First-principles data

1. Ca₂Co₃Au in R3̄m, #166: r²SCAN lowest optical phonon at the zone centre (negative if imaginary) 111.4 cm⁻¹
2. ZrAuHg₄ in P6/mmm, #191: SevenNet-l3i5 (machine-learned potential) elastic constant C44 4.64 GPa, Poisson's ratio (Hill average) 0.452, longitudinal speed of sound in a polycrystal 2.481 km/s, transverse speed of sound in a polycrystal 0.732 km/s, elastic Debye temperature 89.22 K
3. YbPdAu₄ in F4̄3m, #216: GGA-PBEsol longitudinal speed of sound in a polycrystal 3.550 km/s, transverse speed of sound in a polycrystal 1.734 km/s, elastic Debye temperature 218.7 K
4. AuIn₅S₄Se₄ in P4̄2m, #111, on the lattice of AgIn5S4Se4: HSE06 calculated band gap 0.9 eV
5. Pb₂Cd₂S₃Te in Cm, #8: PBE0 (remark: doubtful: the step to a band edge, which was taken from another method's bands, may not hold here) calculated band gap 2.0 eV
6. VHf₂MoC₄ in Pmmm, #47: MACE-MPA-0 (machine-learned potential) volume 11 Å³/atom
7. Mg₂ClI₃ in Pm, #6: LDA volume 30 Å³/atom
8. MgAg₂SiSe₄ in I4̄, #82, on the lattice of MgAg2SiS4: HSE06 calculated smallest direct gap 2.694 eV